Computed values

crystal, symmetry, case, theory, result, experiment
Tl2Ti2O7, P21/m, -, r2SCAN, density ρ 7.81 g/cc; formation energy ΔEcp relative to the most competing phases 27 meV per atom; cohesive energy 5.19 eV atom⁻¹, -
ordered Mg0.25Zn0.75Au, Im-3m, -, r2SCAN, density ρ 13.08 g/cc; formation energy ΔEcp relative to the most competing phases 18 meV per atom; density of states at the Fermi energy 0.22 per eV per atom, -
CaZrSe2, R-3m, -, r2SCAN, density ρ 5.32 g/cc; formation energy ΔEcp relative to the most competing phases 222 meV per atom; cohesive energy 4.92 eV atom⁻¹; density of states at the Fermi energy 0.55 per eV per atom, -
Zr4O5N2, Cc, -, r2SCAN, density ρ 5.91 g/cc; formation energy ΔEcp relative to the most competing phases 25 meV per atom; cohesive energy 7.34 eV atom⁻¹, -
Tl5VO5, P1, spin polarisation off, r2SCAN+rVV10, density ρ 8.60 g/cc; cohesive energy 4.21 eV atom⁻¹, -
W5Se4S6, R3m, -, r2SCAN+D4, density ρ 8.21 g/cc; formation energy ΔEcp relative to the most competing phases 13 meV per atom, -
ZnInAlO4, Cmcm, -, r2SCAN, density ρ 5.59 g/cc; formation energy ΔEcp relative to the most competing phases 92 meV per atom; cohesive energy 4.94 eV atom⁻¹, -
Mg3GeSb4(BF4)4F18, R-3, -, r2SCAN+rVV10, density ρ 3.82 g/cc; formation energy ΔEcp relative to the most competing phases 14 meV per atom; cohesive energy 4.65 eV atom⁻¹, -
AgInTeSe, Pna21, -, r2SCAN+rVV10, density ρ 5.86 g/cc; formation energy ΔEcp relative to the most competing phases 13 meV per atom; cohesive energy 3.15 eV atom⁻¹, -
PtZr4N3, P63/mmc, -, r2SCAN, density ρ 8.97 g/cc; formation energy ΔEcp relative to the most competing phases 140 meV per atom; cohesive energy 6.98 eV atom⁻¹; density of states at the Fermi energy 0.50 per eV per atom, -
2H-tin disulfide, P-3m1, -, r2SCAN, density ρ 4.14 g/cc; formation energy ΔEcp relative to the most competing phases -82 meV per atom; cohesive energy 3.55 eV atom⁻¹, "density = 4.5 g/cm³ (berndtite, synthetic), cohesive energy = 3.49 eV per atom (heats of formation)"
TiBeC, P63/mmc, -, r2SCAN, density ρ 4.42 g/cc; formation energy ΔEcp relative to the most competing phases 57 meV per atom; cohesive energy 5.99 eV atom⁻¹; density of states at the Fermi energy 0.15 per eV per atom, -